r²SCAN predicts that an unsupported 1.81-nm-thick nanosheet with (110) faces, made of tetragonal molybdenum silicide MoSi2 (space group #139) (slab of 8 atomic layers, ordered O adlayer (5.6 atoms/nm²) on the top surface, 300 K, transport along [1-10]) (remark: not checked against measurements) has a ballistic conductance per unit width G/W of 4.85 G₀/nm, a conductance per unit cross-section in the ballistic limit of 0.207 ×10¹⁵ S/m², a ballistic G/A as a fraction of the bulk value of 1.84, a bulk-normalized conductivity (CRTA, same τ as bulk) of 0.995 and a ballistic conductance relative to the clean film along the same crystal direction of 0.784. r2SCAN+rVV10 gives a surface Si atom (bonded to 4 O; 1.7 Å below the surface's top heavy atom; one of 7 alike) of amorphous SiO2 with 4.1 OH per nm² (remark: one small patch, and a learned potential made the glass; the surface is metastable, as it has a lower form) a length of the shortest silicon–oxygen bond of 1.61 angstrom and a largest bond length d(Si–O) of 1.65 angstrom. r2SCAN on HSE06 geometries predicts that H in an interstitial position adjacent to an O vacancy in monoclinic ZrO2 (space group #14) (charge -2, spin 1/2, on the O site with 4 Zr at a mean 2.21 Å, about C1 symmetry, nucleus: O with 4 Zr at 2.13 to 2.29 Å, 2.29 Å from the atom with the most spin) (remark: in a test radical the isotropic part was over 25% off the all-electron value) has an a_iso(¹⁷O) of -6.83 MHz and an A_dip(¹⁷O) (A∥ = A_iso + 2A_dip) of -3.07 MHz. scalar-relativistic r2SCAN gives the tellurium–osmium neutral-atom pair in isolation (lowest-energy state found, with respect to the isolated atoms) (remark: not checked against measurements; lacks spin-orbit coupling, which matters here) a pair potential V(r) at r = 2 Å of -0.473 eV and a pair potential V(r) at r = 2.2 Å of -2.867 eV. r2SCAN+rVV10//rev-vdW-DF2 gives the reaction CH3CH2CH2CH* → CH3CH2CH2C* + H* on Ru(0001) (remark: the same calculation in rev-vdW-DF2 missed its lab check) an E_a from the adsorbed reactant of 0.01 eV. PBE0-D3(BJ) on r2SCAN+rVV10 geometries gives the reaction Na-O + H2O → Na-OH + H-O of one molecule with one Na-O bond in a-Na2Si2O5 (attack at Na in 5-fold O coordination, breaking a typical 2.33 Å bond to O, which has 1 Si and 3 Na nearest neighbors and bond angles of 94°, 101° and 113° with that bond) (remark: the same calculation in r2SCAN+rVV10 missed its lab check on reaction energies; a learned potential made the glass; other bonds change too; the search is unsure in glasses with a metal; the attacked bond doesn't fully break) an E(product) − E(empty glass) − E(free molecule) of 0.50 eV. HSE06 on r2SCAN+rVV10 geometries predicts that an unsupported w-ZnO(10-10) film (P6_3mc, 4 cation layers) (zero adsorbate coverage) (remark: not checked against measurements; the k-mesh can miss a band edge) has an EA (bulk band edge, mean of both faces) of 4.59 eV. r²SCAN predicts that a Zn atom (bonded to 4 O; 3.04 Å from the defect) at an O vacancy (charge 0; the missing O was bonded to 1 In and 3 Zn; nearest metals Zn at 1.7 Å, In at 1.9 Å, Zn at 1.9 Å, Zn at 2.2 Å and Zn at 3.0 Å) in amorphous InZnO_x (In/Zn = 1/3) (remark: such values missed their lab check; a learned potential made the glass; it may ionize in a larger cell; the sign means little, as η is near 1) has a ⁶⁷Zn C_Q of -17.7 MHz and an electric-field-gradient (EFG) asymmetry η of 0.95. transition-state theory on optB88-vdW//r2SCAN+rVV10 gives MoO2Cl2 adsorbed on a full inhibitor layer of butylphosphonic acid (bound by BuPO3H2 → PC4H10O3* + ½ H2; 5.9 per nm²) on pristine Mo(110) (1.54 nm² surface unit cell) (remark: not checked against measurements; the adsorbed precursor is ionized, so this holds only at about one per cell; with estimated vibrations) an Arrhenius activation energy for molecular desorption (400 °C) of 0.65 eV, a base-10 logarithm of the rate constant for desorption of the intact molecule in s⁻¹ at 250 °C of 10.2, a base-10 logarithm of the rate constant for desorption of the intact molecule in s⁻¹ at 400 °C of 11.6 and a base-10 logarithm of the rate constant for desorption of the intact molecule in s⁻¹ at 550 °C of 12.5. HSE06 gives a Re-on-Ga substitution in gallium nitride GaN (ground-state structure at each charge state q) (remark: not checked against measurements) a relaxation volume ΔV_rel of the 0 charge state of 4.2 Å^3, a biaxial strain coefficient of the formation energy, (001) plane, tensile strain positive, charge state q = 0 of -120 meV/% and a ∂E_form/∂ε for [100] uniaxial loading with free lateral relaxation, tensile strain positive, charge 0 of -41 meV/%. harmonic transition-state theory on optB88-vdW//rev-vdW-DF2 predicts that the reaction CH3N* → CH2N* + H* on Ni(111) (remark: the same calculation in rev-vdW-DF2 missed its lab check on barriers) has a 200 °C forward rate constant, log10(k/s⁻¹) of 3.9, a 300 °C forward rate constant, log10(k/s⁻¹) of 5.4, a 400 °C forward rate constant, log10(k/s⁻¹) of 6.5 and a log10 of the backward rate constant in site⁻¹ s⁻¹ at 300 °C and unit coverages of 6.3. TASK gives O vacancy near the amorphous HfO2/amorphous In3GaZn2O8 interface (site with 3 In and 1 Zn neighbors in amorphous In3GaZn2O8, 2.8 Å away from interface 2) (remark: one site in one model; a lower structure may be missing; the same calculation in HSE06 missed its lab check) an effective electron correlation energy, U_eff, of the defect in charge state +1 of -0.17 eV. HSE06 on r2SCAN geometries gives a Ga atom (bonded to 4 O; 3.81 Å from the defect) at an O vacancy (charge 0; the missing O was bonded to 1 In, 1 Ga and 1 Zn; nearest metals Zn at 1.4 Å, Ga at 1.7 Å, In at 1.9 Å, Zn at 2.8 Å and Zn at 3.4 Å) in low-density amorphous structure of InGaZnO4 at 5.53 grams per cubic centimetre (remark: such values missed their lab check; a learned potential made the glass) a C_Q(⁷¹Ga) of 20.1 MHz. HSE06 gives wurtzite GaN with Y on 25% of the cation sites (stress-free, one quasi-random Ga36Y12N48 cell, single domain) (remark: not checked against measurements) a C11 of 266 GPa, a C12 of 129 GPa, a C13 of 114 GPa, a C33 of 248 GPa and a C44 of 74 GPa. LAK on r2SCAN geometries gives an In atom (bonded to 6 O at 2.08 to 2.29 Å) in amorphous In-Ga-Zn oxide (In:Ga:Zn = 4:2:3) (defect-free, quenched sample 5) (remark: such values missed their lab check, which had only other elements; a learned potential made the glass) a ¹¹⁵In quadrupolar coupling constant C_Q of -256 MHz. r2SCAN+rVV10//rev-vdW-DF2 predicts that the reaction AlBr* + H* → Al* + HBr* on Al-terminated γ-TiAl(110) (remark: this method puts whole depositions too far uphill; the slab's lower magnetic state isn't used) has a reaction energy for separately adsorbed reactants and products of 2.78 eV.